{"formula": "Ruddlesden-Popper strontium orthotitanate", "case": "Ru_{Ti}, 1 out of 5", "xc": "HSE", "remark": "doubtful: it includes the strain energy of another functional's geometry", "substitution energy [eV]": 6.58}
{"formula": "TaNb2N3", "sg": "P-3m1, No. 164", "case": "Bi_{Nb} (site 1 of 2), 1 out of 16", "xc": "HSE", "substitution energy [eV]": 7.46}
{"formula": "Ba2CdS3", "sg": "Pnma", "case": "Sc substituting for Ba (10-fold site), 1 in 16", "xc": "HSE", "remark": "doubtful: it includes the strain energy of another functional's geometry", "substitution energy [eV]": 2.60}
{"formula": "In4Ga3AlN8", "sg": "Cmm2, No. 35", "case": "Si_{In} (site 3 of 3), 1 out of 8", "xc": "DFT-LDA", "remark": "doubtful: it includes the strain energy of another functional's geometry", "substitution energy [eV]": -1.75}
{"formula": "Mo2RuCu", "sg": "P4mm, No. 99", "case": "Pb_{Mo} (next to 2 Cu, 8 Mo and 4 Ru), 1 out of 16", "xc": "HSE", "remark": "doubtful: it includes the strain energy of another functional's geometry", "substitution energy [eV]": 1.47}
{"formula": "1T-titanium disulfide", "case": "Sn_{Ti}, 1 out of 9", "xc": "rVV10", "substitution energy [eV]": 3.53}
{"formula": "Ba4CaAl5Sn", "sg": "P-6m2, No. 187", "case": "Bi_{Sn}, 1 out of 4", "xc": "PET-MAD-S 1.6 (machine-learned potential)", "substitution energy [eV]": -0.83}
{"formula": "Mg3ZnO4", "sg": "P-43m, No. 215", "case": "N_{O}, 1 out of 16", "xc": "N12", "substitution energy [eV]": 6.03}
{"formula": "LuPdSn", "sg": "P31m, No. 157", "case": "Hf_{Lu}, 1 out of 9", "xc": "r2SCAN+D3(BJ)+SOC", "remark": "doubtful: it includes the strain energy of another functional's geometry", "substitution energy [eV]": 0.95}
{"formula": "CoIrSi4", "sg": "P4/mmm, No. 123", "case": "Pt_{Ir}, 1 out of 4", "xc": "SevenNet-0 (machine-learned potential)", "substitution energy [eV]": 0.00}
{"formula": "SrSn5Te6", "sg": "C2/m, No. 12", "case": "Al_{Sn} (site 3 of 3), 1 out of 15", "xc": "r2SCAN+rVV10", "remark": "doubtful", "substitution energy [eV]": 0.54}
{"formula": "Ca5Zn3", "sg": "Fmmm", "case": "Mg substituting for Zn (site 2 of 3), 1 in 12", "xc": "GGA-PBEsol", "substitution energy [eV]": 0.64}
{"formula": "KSrNb2O6", "sg": "Cmmm, No. 65", "case": "N_{O} (site 1 of 2), 1 out of 18", "xc": "SevenNet-0 (machine-learned potential)", "substitution energy [eV]": 2.89}
{"formula": "beta-Nb2C", "sg": "P-31m", "case": "Si substituting for Nb, 1 in 18", "xc": "r²SCAN", "substitution energy [eV]": 2.80}
{"formula": "K2NiF4-type dicalcium silicate", "case": "Mo_{Si}, 1 out of 5", "xc": "r2SCAN+rVV10", "remark": "doubtful: the run may have ended in a false, metastable or unconverged electronic or spin state", "substitution energy [eV]": 4.14}
{"formula": "TaNb2AlB8", "sg": "P6/mmm, No. 191", "case": "Ti_{Ta}, 1 out of 4", "xc": "DFT-LDA", "remark": "doubtful: it includes the strain energy of another functional's geometry", "substitution energy [eV]": -1.46}
{"formula": "AlB2-type vanadium diboride", "sg": "P6/mmm, No. 191", "case": "N_{B}, 1 out of 16", "xc": "r²SCAN", "substitution energy [eV]": 3.64}
{"formula": "wurtz-stannite copper zinc silicon sulfide", "case": "Sb_{Si}, 1 out of 4", "xc": "r2SCAN+D3(BJ)-ATM", "substitution energy [eV]": 2.71}
{"formula": "Ba2LaPd4Sn3", "sg": "C222, No. 21", "case": "Ca_{Ba}, 1 out of 6", "xc": "MACE-MPA-0 (machine-learned potential)", "substitution energy [eV]": 0.16}
{"formula": "K2BaBiH", "sg": "P2/m, No. 10", "case": "Rb_{Ba}, 1 out of 6", "xc": "GGA-PBEsol", "remark": "doubtful", "substitution energy [eV]": 1.01}
{"formula": "Rh2NiAl", "sg": "P4/mmm, No. 123", "case": "Fe_{Al}, 1 out of 8", "xc": "GGA-PBEsol", "substitution energy [eV]": 2.39}
{"formula": "SrRhGeSi2", "sg": "I4mm, No. 107", "case": "Ga_{Si}, 1 out of 10", "xc": "r²SCAN", "substitution energy [eV]": 0.05}
{"formula": "WMo3Se7Te", "sg": "P3m1, No. 156", "case": "In_{W}, 1 out of 4", "xc": "r2SCAN+D3(BJ)-ATM", "substitution energy [eV]": 4.12}
{"formula": "Sr3Al2Ge4", "sg": "C2/m", "case": "Hg substituting for Al, 1 in 6", "xc": "PET-OMAD-S (machine-learned potential)", "substitution energy [eV]": 0.30}
{"formula": "Ta4Mo2RuCo", "sg": "R-3m, No. 166", "case": "Ti_{Mo}, 1 out of 8", "xc": "r²SCAN", "substitution energy [eV]": 0.88}
{"formula": "stannite copper cadmium germanium selenide", "sg": "I-42m, No. 121", "case": "Ag_{Cu}, 1 out of 8", "xc": "HSE", "substitution energy [eV]": 0.35}
{"formula": "chalcopyrite CuAlS2", "sg": "I-42d", "case": "Sb substituting for Cu, 1 in 10", "xc": "DFT-LDA", "remark": "doubtful: it includes the strain energy of another functional's geometry", "substitution energy [eV]": 3.41}
{"formula": "V3Mo8", "sg": "C2/m, No. 12", "case": "Ti_{V} (site 2 of 2), 1 out of 9", "xc": "r2SCAN+rVV10", "substitution energy [eV]": -0.10}
{"formula": "ZrSnSe4", "sg": "Pmn21, No. 31", "case": "Nb_{Zr}, 1 out of 4", "xc": "MACE-MPA-0 (machine-learned potential)", "remark": "doubtful: it includes the strain energy of another functional's geometry", "substitution energy [eV]": 1.48}
{"formula": "MnIr2Co", "sg": "P4/mmm, No. 123", "case": "vanadium-on-Mn substitution, 1 out of 8", "xc": "MACE-MPA-0 (machine-learned potential)", "substitution energy [eV]": -0.88}
{"formula": "ScHfN2", "sg": "P4/mmm, No. 123", "case": "Bi_{Hf}, 1 out of 8", "xc": "HSE", "substitution energy [eV]": 7.82}
{"formula": "Ag2Al2S3Te", "sg": "C2, No. 5", "case": "Cl_{S} (site 1 of 2), 1 out of 12", "xc": "r2SCAN+rVV10", "remark": "doubtful: it includes the strain energy of another functional's geometry", "substitution energy [eV]": 1.78}